DFT results

| formula | symmetry | system | theory | remark | result |
|---|---|---|---|---|---|
| NbPdSi(10-10) surface | #189 | d<sub>slab</sub> = 14.8 Å | PBEsol | - | D(E) averaged from about 0.2 eV below to about 0.2 eV above E<sub>F</sub> 0.698 states/eV per atom |
| Ti<sub>5</sub>Co<sub>3</sub>Al<sub>2</sub>(110) surface | #123 | d<sub>slab</sub> = 4.0 Å | r2SCAN | doubtful | D(E) averaged from about 0.2 eV below to about 0.2 eV above E<sub>F</sub> 0.618 states/eV per atom; spin polarization near the Fermi level -7.67 %; highest spin moment of any atom 1.215 μB |
| TaPt | Pmma | - | rev-vdW-DF2 | - | D(E) averaged from about 0.2 eV below to about 0.2 eV above E<sub>F</sub> 0.782 states/eV per atom; average electron speed at the Fermi level 4.053 10⁵ m/s |
| Mg<sub>2</sub>Ir<sub>3</sub>Zn<sub>6</sub>(100) surface | #12 | d<sub>slab</sub> = 8.6 Å | r2SCAN | - | D(E) averaged from about 0.2 eV below to about 0.2 eV above E<sub>F</sub> 0.451 states/eV per atom |
| WRh<sub>3</sub>(001) surface | #59 | d<sub>slab</sub> = 4.7 Å | rev-vdW-DF2 | - | D(E) averaged from about 0.2 eV below to about 0.2 eV above E<sub>F</sub> 1.477 states/eV per atom |
| Ni<sub>2</sub>SnSb(11-20) surface | #187 | d<sub>slab</sub> = 5.9 Å | HSE12s | - | D(E) averaged from about 0.2 eV below to about 0.2 eV above E<sub>F</sub> 0.348 states/eV per atom |
| Pt<sub>3</sub>Zn<sub>2</sub>(110) surface | #123 | d<sub>slab</sub> = 6.0 Å | BEEF-vdW | doubtful | D(E) averaged from about 0.2 eV below to about 0.2 eV above E<sub>F</sub> 0.586 states/eV per atom |
| Ni<sub>2</sub>AuInSb(11-20) surface | #156 | d<sub>slab</sub> = 6.3 Å | PBEsol | - | D(E) averaged from about 0.2 eV below to about 0.2 eV above E<sub>F</sub> 0.701 states/eV per atom |
| NbVCo<sub>2</sub> | #123 | - | r2SCAN | - | D(E) averaged from about 0.2 eV below to about 0.2 eV above E<sub>F</sub> 0.986 states/eV per atom; average electron speed at the Fermi level 3.044 10⁵ m/s; spin polarization near the Fermi level 33.09 %; highest spin moment of any atom 0.981 μB |
| Ti<sub>2</sub>CoPd(110) surface | #123 | d<sub>slab</sub> = 7.9 Å | PBEsol | - | D(E) averaged from about 0.2 eV below to about 0.2 eV above E<sub>F</sub> 1.272 states/eV per atom; highest spin moment of any atom 0.000 μB |
| NbSnSe<sub>4</sub> | #12 | freestanding sheet, 2-layer-thick film | r2SCAN | - | D(E) averaged from about 0.2 eV below to about 0.2 eV above E<sub>F</sub> 0.431 states/eV per atom |
| Ba<sub>2</sub>YS<sub>3</sub>(10-10) surface | #164 | d<sub>slab</sub> = 14.4 Å | PBEsol | - | D(E) averaged from about 0.2 eV below to about 0.2 eV above E<sub>F</sub> 0.325 states/eV per atom |